Simulation summary

Compound & Symmetry & System & Theory & Remark & Work function Φ [eV] \\
\hline
1T-hafnium ditelluride & - & 2D form, 3 layers & rev-vdW-DF2 & - & 4.93 \\
Ni-Ag-In compound Ni$_{2}$AgIn$_{2}$ & P-3m1, No. 164 & (0001) facet, 10.4 Å film & r²SCAN+rVV10 & - & 4.35 \\
Ir-Au-Sn compound IrAuSn$_{4}$ & - & slab cut parallel to the (101) plane, about 11 Å thick ({111} on the underlying cubic axes), with Ge for the outermost Sn & DFT-HSE06 & - & 4.50 \\
L21 AlNi$_{2}$Ta & - & (110) facet, 12.6 Å film & MGGAC & - & 4.57 \\
TaIrZn2 & I-4m2 & (100) surface, 4.2 Å film & DFT-r2SCAN & doubtful & 4.11 \\
GeNTi$_{2}$ & R-3m, No. 166 & (11-20) facet, 9.0 Å film & DFT-PBEsol & - & 3.43 \\
fluorite-type In$_{2}$Pt & - & (311) facet, 5.8 Å film & r²SCAN+SOC & - & 4.37 \\
Ta-W-Ir compound TaW$_{4}$Ir$_{5}$ & P4/mmm, No. 123 & (110) facet, 5.9 Å film & optB88-vdW & - & 4.63 \\
Ru-Co-Cu compound Ru$_{2}$CoCu & P-6m2, No. 187 & (11-20) facet, 7.8 Å film & HSEsol & doubtful & 4.25 \\
Pd-Cu-In compound PdCuIn$_{4}$ & I422, No. 97 & (100) facet, 13.2 Å film & EV93 & - & 3.60 \\
Ba-Sr-Ag-Zn compound BaSrAg$_{2}$Zn$_{2}$ & P-3m1, No. 164 & (11-20) facet, 9.2 Å film & optB88-vdW & - & 2.26 \\
NbMoCr$_{2}$C$_{2}$ (niobium molybdenum chromium carbide) & P4mm, No. 99 & (110) facet, 4.3 Å film & DFT-r2SCAN & - & 4.32 \\
Au5In2Sb2 & P-3m1 & (11-20) surface, 8.2 Å film & DFT-HSE06 & doubtful: the cells may differ in a second way, such as a distortion that only some of them made, so their differences needn't come from the stated change & 4.28 \\
GeIrSe & P2$_{1}$, No. 4 & (001) facet, 14.2 Å film & rev-vdW-DF2 & - & 4.92 \\
W-Ni compound WNi$_{8}$ & I4/mmm, No. 139 & (001) facet, 7.1 Å film & WC & - & 4.57 \\
In$_{2}$Te (indium telluride) & C2/m, No. 12 & (100) facet, 12.5 Å film & DFT-PBEsol & - & 4.00 \\
AsP & - & point defect Si$_\text{As}$ in a sheet, 1 in 24 & DFT-HSE06 & - & 5.14 \\
Ba-Au-Sn compound Ba$_{2}$Au$_{2}$Sn & Immm, No. 71 & (010) facet, 12.8 Å film & DFT-PBEsol & - & 3.40 \\
Hf-Cu compound HfCu$_{2}$ & P6/mmm, No. 191 & (11-20) facet, 10.6 Å film & r²SCAN+rVV10 & - & 4.37 \\
O3-NaCoO2 & R-3m & (11-20) surface, 5.8 Å film & DFT-PBEsol & doubtful & 3.41 \\
Nb5GaSn2 & C2/c & (100) surface, 10.6 Å film & DFT-HSE06 & - & 4.28 \\
Cr-Mn compound Cr$_{2}$Mn & P-3m1, No. 164 & (10-10) facet, 10.2 Å film & vdW-DF3-opt1 & - & 4.51 \\
Sc-Zn-Sn compound Sc$_{6}$Zn$_{5}$Sn & Cmmm, No. 65 & (010) facet, 7.1 Å film & r²SCAN+rVV10 & - & 3.94 \\
V2MoSe6 & C2/m & sheet, 1 layer & DFT (LDA) & - & 5.45 \\